Computed values

We ran r²SCAN+rVV10 on the band of the O-H stretch of hydrogen-bonded OH bonded to Si (the highest in wavenumber of 3 such; one mode per cell) at the reacting site before the step O-H* + O-Hf(C5H5)(NMe2)2* → (O)2Hf(C5H5)(NMe2)* + HNMe2 (earlier: HfCp(NMe2)3 binds at O-H and loses NMe2 as HNMe2) on amorphous SiO2 slab bearing 4.1 OH per square nanometer of surface (1.5 nm² per periodic cell) (remark: such values missed their lab check in r2SCAN+rVV10; one small patch, and a learned potential made the glass; rough for a hydrogen-bonded group) and found that its anharmonic wavenumber (Morse estimate) is 3306 cm-1.